AM05 run on Al₃PAs₂ (space group P3m1), neutral point defect V_P, 24-atom cell, μi = μi(pure element) (remark: doubtful: it includes the strain energy of another functional's geometry) finished: defect formation energy = 4.01 eV
DFT-PBEsol run on KC (space group Immm), (100) surface, 7.0 Å film finished: ionization potential = 3.86 eV
DFT (LDA) run on ordered MgS₀.₇₅Te₀.₂₅ (space group Amm2) finished: calculated band gap = 1.44 eV
SevenNet-0+D3(BJ) (machine-learned potential) run on ordered In₀.₇₅Ga₀.₂₅Se (space group Pm) finished: volume = 28.4 Å³ per atom
DFT-PBE run on Zr3Ti2VC6 (space group C2/m), (010) surface, 9.6 Å film finished: work function = 3.17 eV
DFT-PBEsol run on Pt₃ZrSi₄ (space group Pm), point defect As_Si (site 3 of 4), 1/16 substitution finished: density of states within about 0.4 eV of the Fermi level = 0.473 states/eV per atom
PET-OMAD-S+D3(BJ) (machine-learned potential) run on In3GaTeSe3 (space group Cm) finished: volume = 27.6 Å³ per atom
EAM (force field) run on Fe5Co2Ni3 (space group P2/m) finished: shear modulus (Hill average) = 47.62 GPa, Young's modulus (Hill average) = 128.4 GPa, Poisson's ratio (Hill average) = 0.348, longitudinal speed of sound in a polycrystal = 4.935 km/s, transverse speed of sound in a polycrystal = 2.384 km/s, elastic Debye temperature = 354.9 K